First-principles data

Compound & Space group & System & Method & Average outward displacement of the defect's nearest neighbors [Å] & Displacement d$_{max}$ of the most displaced host atom [Å] \\
\hline
Mg$_2$Ga$_9$Al & #123 & neutral Ga vacancy (site 1 of 4), 24 atoms/cell & DFT (r2SCAN) & -0.101 & 0.233 \\
V$_{12}$Pt$_3$As & #47 & neutral vanadium vacancy (site 4 of 5), 32 atoms/cell & DFT (r2SCAN) & -0.016 & 0.091 \\
Ru$_2$GeSi & #225 & neutral Ge-on-Ru antisite, 32 atoms/cell & DFT (r2SCAN) & 0.068 & 0.081 \\
GaAsS3Se & P1, #1 & neutral Se_S (site 2 of 3), 36-atom cell & DFT (r2SCAN) & 0.043 & 0.076 \\
barium aluminum niobate (Ba$_2$AlNbO$_6$) & #123 & neutral Nb vacancy, 40 atoms/cell & DFT (r2SCAN) & 0.239 & 0.484 \\
Pt$_4$PdCu$_4$ & #139 & neutral Cu vacancy, 27 atoms/cell & DFT (r2SCAN) & -0.014 & 0.050 \\
TiWB$_2$ & #38 & neutral W vacancy, 28 atoms/cell & DFT (r2SCAN) & 0.000 & 0.106 \\
Zn$_3$AsCl$_3$ & #6 & neutral Zn vacancy (site 2 of 3), 28 atoms/cell & DFT (r2SCAN) & -0.247 & 1.613 \\
NbRhCo$_2$ & #123 & neutral Rh vacancy, 32 atoms/cell & DFT (r2SCAN) & -0.041 & 0.099 \\
TaWMo2S8 & Pm & neutral S vacancy (site 5 of 8), 24-atom cell & r²SCAN+D3(BJ) & -0.014 & 0.034 \\
TaNb$_2$WS$_8$ & #44 & neutral Ta-on-Nb antisite, 24 atoms/cell & r²SCAN+D3(BJ) & -0.010 & 0.066 \\
Na$_4$NiTeO$_6$ & #2 & neutral Ni vacancy, 48 atoms/cell & DFT (r2SCAN) & 0.168 & 0.291 \\
SrCuGe & #129 & neutral Cu vacancy, 24 atoms/cell & DFT (r2SCAN) & 0.038 & 0.101 \\
Pd$_5$SnGe & #123 & neutral Sn vacancy, 28 atoms/cell & DFT (r2SCAN) & -0.019 & 0.056 \\
Ca$_2$ZnGa$_7$ & #115 & neutral Zn-on-Ga antisite (site 1 of 5), 30 atoms/cell & DFT (r2SCAN) & -0.023 & 0.040 \\
Pd$_{14}$InSb & #123 & neutral Pd vacancy (site 4 of 5), 32 atoms/cell & DFT (r2SCAN) & -0.033 & 0.046 \\